Computed values

Formula	Space group	Case	Theory	Remark	Result	observed
mercury tungsten nitride (HgWN2)	P63/mmc	-	DFT-PBEsol	-	formation enthalpy 0.03 eV atom⁻¹	-
intermetallic Nb3In	Pm-3n	(110) in-plane biaxial strain of +1%, no out-of-plane cell relaxation	DFT-r2SCAN	-	mean distance to the closest neighbouring atom 2.743 angstrom; shortest Nb–X distance (X in the first shell) 2.656 angstrom; distance from niobium to the furthest atom in its first coordination sphere 3.294 angstrom	-
Li3MoO3F3	R3	(0001)-plane biaxial strain: -1%	DFT-r2SCAN	without LO-TO splitting	highest optical phonon frequency at Γ 943 cm⁻¹	-
BaRu2GeP	I4mm	-	DFT-r2SCAN	-	atomic volume 20.6 Å³ per atom	-
InAl4As4Sb	Imm2	-	DFT (LDA)	doubtful: it includes the strain energy of another functional's geometry	formation enthalpy -0.35 eV atom⁻¹	-
Hf2TiZr6Ag3	Cmmm	-1.5% biaxial strain in the (001) plane	SevenNet-l3i5 (machine-learned potential)	-	lowest Γ-point phonon frequency excluding acoustic modes (imaginary reported as negative) 73.38 cm⁻¹	-
silver gallium thallium oxide (Ag2GaTlO4)	P-3m1	-	DFT-PBEsol	-	stiffness matrix element C33 356.5 GPa; stiffness matrix element C44 7.93 GPa; Voigt-Reuss-Hill Poisson ratio ν_VRH 0.402	-
intermetallic YPdSn	P-62m	-	SevenNet-l3i5 (machine-learned potential)	-	atomic volume 22.1 Å³ per atom	-
CMo2	P-3m1	(10-10)-plane biaxial strain: +0.75%	DFT-HSE06	-	computed energy band gap 0.00 eV	unstrained CMo2 (hexagonal, L'3 type, P63/mmc): band gap 0 eV (a metal, no gap)
indium aluminum phosphide (InAlP2)	P-4m2	(110)-plane biaxial strain: +0.5%	DFT-r2SCAN	-	strain perpendicular to the (110) plane -0.517 %	-
SnSi4C5	R3m	-	LAK	doubtful: it includes the strain energy of another functional's geometry	formation enthalpy 0.05 eV atom⁻¹	-
strontium lead sulfide (SrPb3S4)	Pm-3m	-	MVS	-	mh* (harmonic average over directions) 0.126 m0	-